Calculated properties

Q: What does DFT-r2SCAN give for K2 N1 Na1 O3 [I4cm]?
A: The principal component of the electric field gradient at the potassium site is -6.13 ×10²¹ V/m², the η<sub>Q</sub>(K) is 0.30, the absolute value of the nuclear quadrupole coupling constant of potassium is 8.94 MHz, the highest pure quadrupole resonance frequency of potassium is 4.54 MHz, the principal component of the electric field gradient at the sodium site is -5.16 ×10²¹ V/m² and the η<sub>Q</sub>(Na) is 0.00.

Task: estimate the DFT-r2SCAN result for Bi2 Cd1 Ge1 O6 [Pbcn].
Answer: principal component of the electric field gradient at the bismuth site -50.8 ×10²¹ V/m², η<sub>Q</sub>(Bi) 0.55, absolute value of the nuclear quadrupole coupling constant of bismuth 518 MHz, highest pure quadrupole resonance frequency of bismuth 84.2 MHz, principal component of the electric field gradient at the cadmium site -8.66 ×10²¹ V/m² and η<sub>Q</sub>(Cd) 0.23

Task: estimate the r²SCAN+rVV10 result for Ag2 Br6 Cd1 Sn1 [R3].
Answer: principal component of the electric field gradient at the cadmium site 0.37 ×10²¹ V/m², η<sub>Q</sub>(Cd) 0.00, principal component of the electric field gradient at the tin site 1.11 ×10²¹ V/m² and η<sub>Q</sub>(Sn) 0.00

Task: estimate the r²SCAN+U result for Cl2 Co1 O6 Se2 Sr2 [P2<sub>1</sub>/c].
Answer: principal component of the electric field gradient at the strontium site -5.16 ×10²¹ V/m², η<sub>Q</sub>(Sr) 0.71, absolute value of the nuclear quadrupole coupling constant of strontium 38.0 MHz, highest pure quadrupole resonance frequency of strontium 6.07 MHz, principal component of the electric field gradient at the cobalt site -8.36 ×10²¹ V/m² and η<sub>Q</sub>(Co) 0.98

Task: estimate the DFT-r2SCAN result for LuPt [Pnma].
Answer: principal component of the electric field gradient at the lutetium site -9.15 ×10²¹ V/m², η<sub>Q</sub>(Lu) 0.97, absolute value of the nuclear quadrupole coupling constant of lutetium 772 MHz and highest pure quadrupole resonance frequency of lutetium 149 MHz

Q: What does r²SCAN+rVV10 give for Ba1 Rh1 Sb1 [P2<sub>1</sub>3]?
A: The principal component of the electric field gradient at the barium site is -1.63 ×10²¹ V/m², the η<sub>Q</sub>(Ba) is 0.00, the absolute value of the nuclear quadrupole coupling constant of barium is 9.28 MHz, the highest pure quadrupole resonance frequency of barium is 4.64 MHz, the principal component of the electric field gradient at the rhodium site is 4.32 ×10²¹ V/m² and the η<sub>Q</sub>(Rh) is 0.00.

Q: What does DFT-r2SCAN give for K1 Li3 Pa4 S12 [Im-3]?
A: The principal component of the electric field gradient at the potassium site is 0.00 ×10²¹ V/m², the principal component of the electric field gradient at the lithium site is 0.172 ×10²¹ V/m², the η<sub>Q</sub>(Li) is 0.10, the absolute value of the nuclear quadrupole coupling constant of lithium is 0.167 MHz, the highest pure quadrupole resonance frequency of lithium is 0.083 MHz and the principal component of the electric field gradient at the protactinium site is -1.51 ×10²¹ V/m².

Task: estimate the r²SCAN+rVV10 result for Al1 Ba2 Lu1 Se5 [P-1].
Answer: principal component of the electric field gradient at the lutetium site -6.35 ×10²¹ V/m², η<sub>Q</sub>(Lu) 0.81, absolute value of the nuclear quadrupole coupling constant of lutetium 536 MHz, highest pure quadrupole resonance frequency of lutetium 107 MHz, principal component of the electric field gradient at the aluminum site 1.31 ×10²¹ V/m² and η<sub>Q</sub>(Al) 0.86

Task: estimate the r²SCAN+rVV10 result for C<sub>20</sub>H<sub>13</sub>ClO<sub>2</sub>S [P-1].
Answer: principal component of the electric field gradient at the sulfur site -19.6 ×10²¹ V/m², η<sub>Q</sub>(S) 0.18, absolute value of the nuclear quadrupole coupling constant of sulfur 32.9 MHz, highest pure quadrupole resonance frequency of sulfur 16.5 MHz, principal component of the electric field gradient at the chlorine site 34.9 ×10²¹ V/m² and η<sub>Q</sub>(Cl) 0.08

Q: What does DFT-r2SCAN give for B2 V4 Zr1 [Cmmm]?
A: The principal component of the electric field gradient at the zirconium site is -2.59 ×10²¹ V/m², the η<sub>Q</sub>(Zr) is 0.17, the absolute value of the nuclear quadrupole coupling constant of zirconium is 11.0 MHz, the highest pure quadrupole resonance frequency of zirconium is 3.29 MHz, the principal component of the electric field gradient at the boron site is -0.50 ×10²¹ V/m² and the η<sub>Q</sub>(B) is 0.05.

Task: estimate the DFT-r2SCAN result for BaMg2 [P63/mmc].
Answer: principal component of the electric field gradient at the barium site 1.60 ×10²¹ V/m², η<sub>Q</sub>(Ba) 0.00, absolute value of the nuclear quadrupole coupling constant of barium 9.10 MHz and highest pure quadrupole resonance frequency of barium 4.55 MHz

Q: What does DFT-r2SCAN give for B36 C1 Si9 Y2 [Cm]?
A: The principal component of the electric field gradient at the yttrium site is 5.26 ×10²¹ V/m², the η<sub>Q</sub>(Y) is 0.29, the principal component of the electric field gradient at the carbon site is -0.89 ×10²¹ V/m² and the η<sub>Q</sub>(C) is 0.07.

Q: What does DFT-r2SCAN give for LaNiAgSi2 [P4/nmm]?
A: The principal component of the electric field gradient at the lanthanum site is 5.67 ×10²¹ V/m², the η<sub>Q</sub>(La) is 0.00, the absolute value of the nuclear quadrupole coupling constant of lanthanum is 28.3 MHz, the highest pure quadrupole resonance frequency of lanthanum is 6.06 MHz, the principal component of the electric field gradient at the nickel site is -1.22 ×10²¹ V/m² and the η<sub>Q</sub>(Ni) is 0.00.

Q: What does r²SCAN+rVV10 give for Ag1 La1 Se2 [Pm]?
A: The principal component of the electric field gradient at the silver site is 16.7 ×10²¹ V/m², the η<sub>Q</sub>(Ag) is 0.21, the principal component of the electric field gradient at the lanthanum site is -2.93 ×10²¹ V/m², the η<sub>Q</sub>(La) is 0.30, the absolute value of the nuclear quadrupole coupling constant of lanthanum is 14.6 MHz and the highest pure quadrupole resonance frequency of lanthanum is 3.10 MHz.

Task: estimate the r²SCAN+U result for F8 Ni1 Pd2 [C2/m].
Answer: principal component of the electric field gradient at the nickel site -3.00 ×10²¹ V/m², η<sub>Q</sub>(Ni) 0.13, absolute value of the nuclear quadrupole coupling constant of nickel 11.7 MHz and highest pure quadrupole resonance frequency of nickel 5.88 MHz

Q: What does DFT-r2SCAN give for Nb3 S1 Se3 [P6<sub>3</sub>/m]?
A: The principal component of the electric field gradient at the sulfur site is 1.78 ×10²¹ V/m², the η<sub>Q</sub>(S) is 0.00, the absolute value of the nuclear quadrupole coupling constant of sulfur is 2.98 MHz and the highest pure quadrupole resonance frequency of sulfur is 1.49 MHz.

Task: estimate the DFT-r2SCAN result for Ba3 Nb2 O9 Sc1 [P-3m1].
Answer: principal component of the electric field gradient at the scandium site -0.26 ×10²¹ V/m², η<sub>Q</sub>(Sc) 0.00, absolute value of the nuclear quadrupole coupling constant of scandium 1.37 MHz, highest pure quadrupole resonance frequency of scandium 0.295 MHz, principal component of the electric field gradient at the niobium site 0.18 ×10²¹ V/m² and η<sub>Q</sub>(Nb) 0.00

Q: What does r²SCAN+rVV10 give for Ag1 Te5 [Cmcm]?
A: The principal component of the electric field gradient at the silver site is 1.96 ×10²¹ V/m² and the η<sub>Q</sub>(Ag) is 0.02.

Q: What does DFT-r2SCAN give for Y2Ni3Al [P63/mmc]?
A: The principal component of the electric field gradient at the yttrium site is 2.72 ×10²¹ V/m², the η<sub>Q</sub>(Y) is 0.00, the principal component of the electric field gradient at the nickel site is -0.91 ×10²¹ V/m², the η<sub>Q</sub>(Ni) is 0.06, the absolute value of the nuclear quadrupole coupling constant of nickel is 3.58 MHz and the highest pure quadrupole resonance frequency of nickel is 1.79 MHz.

Q: What does DFT-r2SCAN give for Ag1 Ga1 S3 Zn1 [Cm]?
A: The principal component of the electric field gradient at the gallium site is -4.78 ×10²¹ V/m², the η<sub>Q</sub>(Ga) is 0.25, the absolute value of the nuclear quadrupole coupling constant of gallium is 19.8 MHz and the highest pure quadrupole resonance frequency of gallium is 9.99 MHz.

Q: What does DFT-r2SCAN give for Cl2 O6 Pb3 Se2 [C2/c]?
A: The principal component of the electric field gradient at the selenium site is -36.0 ×10²¹ V/m², the η<sub>Q</sub>(Se) is 0.21, the principal component of the electric field gradient at the chlorine site is -3.75 ×10²¹ V/m², the η<sub>Q</sub>(Cl) is 0.47, the absolute value of the nuclear quadrupole coupling constant of chlorine is 7.42 MHz and the highest pure quadrupole resonance frequency of chlorine is 3.84 MHz.

Q: What does r²SCAN+rVV10 give for C25H20Cl4O8S4Si [I-4]?
A: The principal component of the electric field gradient at the silicon site is -0.27 ×10²¹ V/m², the η<sub>Q</sub>(Si) is 0.00, the principal component of the electric field gradient at the sulfur site is 17.0 ×10²¹ V/m², the η<sub>Q</sub>(S) is 0.62, the absolute value of the nuclear quadrupole coupling constant of sulfur is 28.6 MHz and the highest pure quadrupole resonance frequency of sulfur is 15.2 MHz.

Task: estimate the DFT-r2SCAN result for Al1 Ca1 Pt2 Sn1 [P4/nmm].
Answer: principal component of the electric field gradient at the calcium site 1.48 ×10²¹ V/m², η<sub>Q</sub>(Ca) 0.00, absolute value of the nuclear quadrupole coupling constant of calcium 1.46 MHz, highest pure quadrupole resonance frequency of calcium 0.313 MHz, principal component of the electric field gradient at the aluminum site -0.60 ×10²¹ V/m² and η<sub>Q</sub>(Al) 0.00

Q: What does DFT-r2SCAN give for Co1 Cr2 Te4 [C2/m]?
A: The principal component of the electric field gradient at the cobalt site is -1.22 ×10²¹ V/m², the η<sub>Q</sub>(Co) is 0.28, the absolute value of the nuclear quadrupole coupling constant of cobalt is 12.3 MHz, the highest pure quadrupole resonance frequency of cobalt is 2.62 MHz, the principal component of the electric field gradient at the chromium site is 0.31 ×10²¹ V/m² and the η<sub>Q</sub>(Cr) is 0.19.

Task: estimate the r²SCAN+U result for thallium cobalt trichloride [P6<sub>3</sub>/mmc].
Answer: principal component of the electric field gradient at the chlorine site -6.87 ×10²¹ V/m², η<sub>Q</sub>(Cl) 0.36, absolute value of the nuclear quadrupole coupling constant of chlorine 13.6 MHz and highest pure quadrupole resonance frequency of chlorine 6.93 MHz

Q: What does DFT-r2SCAN give for Ag5 La6 Pd1 [Cmmm]?
A: The principal component of the electric field gradient at the palladium site is 1.70 ×10²¹ V/m², the η<sub>Q</sub>(Pd) is 0.44, the absolute value of the nuclear quadrupole coupling constant of palladium is 27.2 MHz and the highest pure quadrupole resonance frequency of palladium is 7.87 MHz.

Task: estimate the DFT-r2SCAN result for Co1 Pd8 [I4/mmm].
Answer: principal component of the electric field gradient at the cobalt site 0.27 ×10²¹ V/m², η<sub>Q</sub>(Co) 0.00, absolute value of the nuclear quadrupole coupling constant of cobalt 2.76 MHz and highest pure quadrupole resonance frequency of cobalt 0.592 MHz

Q: What does DFT-r2SCAN give for Ag2 Bi1 Mg3 [P4/mmm]?
A: The principal component of the electric field gradient at the bismuth site is -22.2 ×10²¹ V/m², the η<sub>Q</sub>(Bi) is 0.00, the absolute value of the nuclear quadrupole coupling constant of bismuth is 227 MHz and the highest pure quadrupole resonance frequency of bismuth is 37.8 MHz.

Q: What does r²SCAN+U give for Fe3 H6 O14 P1 Pb1 S1 [R3m]?
A: The principal component of the electric field gradient at the lead site is -16.6 ×10²¹ V/m², the η<sub>Q</sub>(Pb) is 0.12, the principal component of the electric field gradient at the iron site is 3.16 ×10²¹ V/m², the η<sub>Q</sub>(Fe) is 0.20, the principal component of the electric field gradient at the phosphorus site is -2.48 ×10²¹ V/m² and the η<sub>Q</sub>(P) is 0.04.

Task: estimate the r²SCAN+rVV10 result for K2 Np1 Rh2 Se6 [C2/m].
Answer: principal component of the electric field gradient at the potassium site -2.87 ×10²¹ V/m², η<sub>Q</sub>(K) 0.29, absolute value of the nuclear quadrupole coupling constant of potassium 4.19 MHz, highest pure quadrupole resonance frequency of potassium 2.12 MHz, principal component of the electric field gradient at the rhodium site -0.34 ×10²¹ V/m² and η<sub>Q</sub>(Rh) 0.38

Task: estimate the DFT-r2SCAN result for In1 Mg2 Sc1 [Amm2].
Answer: principal component of the electric field gradient at the scandium site -1.69 ×10²¹ V/m², η<sub>Q</sub>(Sc) 0.34, absolute value of the nuclear quadrupole coupling constant of scandium 8.98 MHz and highest pure quadrupole resonance frequency of scandium 1.90 MHz

Task: estimate the DFT-r2SCAN result for CaTiTeO6 [P-31c].
Answer: principal component of the electric field gradient at the calcium site -0.71 ×10²¹ V/m², η<sub>Q</sub>(Ca) 0.00, absolute value of the nuclear quadrupole coupling constant of calcium 0.701 MHz, highest pure quadrupole resonance frequency of calcium 0.150 MHz, principal component of the electric field gradient at the titanium site 2.17 ×10²¹ V/m² and η<sub>Q</sub>(Ti) 0.00